DFT results

With r2SCAN meta-GGA, we obtain for interstitial P in β-Si3N4 in P63/m (charge +2, 1 unpaired electron) a distance from P to N (the nearest N) of 1.91 Å, a stretching force constant between P and N (the nearest N) of 3.2 eV/Å², a distance from P to N (the 2nd nearest N) of 1.92 Å, a stretching force constant between P and N (the 2nd nearest N) of 3.5 eV/Å², a distance from P to Si (the nearest Si) of 2.50 Å and a stretching force constant between P and Si (the nearest Si) of 6.8 eV/Å².